First-principles data

Within PET-OMAD, quasi-harmonic to first order, on a structure that the potential relaxed and DFT didn't, CaZn2Si2 [I4/mmm, #139] is found to have a MLIP-predicted CLTE at T = 300 K, averaged over the three axes of 19.1 ×10⁻⁶ K⁻¹, a Grüneisen parameter γ at 300 K (MLIP) of 1.93, a MLIP-predicted isochoric thermal pressure coefficient at 300 K of 4.17 MPa/K, a linear thermal expansion coefficient along the a axis at 300 K from a machine-learning potential of 10.6 ×10⁻⁶ K⁻¹, a linear thermal expansion coefficient along the b axis at 300 K from a machine-learned potential of 10.6 ×10⁻⁶ K⁻¹ and a linear thermal expansion coefficient αc at 300 K calculated with a machine learning interatomic potential of 36.2 ×10⁻⁶ K⁻¹.